{"formula": "sodium gallium sulfide Na7Ga9S16", "sg": "P1", "xc": "hybrid DFT (HSE06)", "computed band gap E_g [eV]": 3.02}